## SnGe2C4Si (I-4)
PET-OMat-S (machine-learned potential) results
energy of mixing from SnGe6Si and SnC6Si in the I-4 structure: -154.0 meV/atom